Simulation summary

Formula	Symmetry	Functional	Formation energy from the elements [eV per atom]
InZn2	No. 166	LDA	0.32